{"compound": "NaLiCuF₆", "space_group": "P3̄1m", "method": "N12", "net spin moment [μB/atom]": 0.20}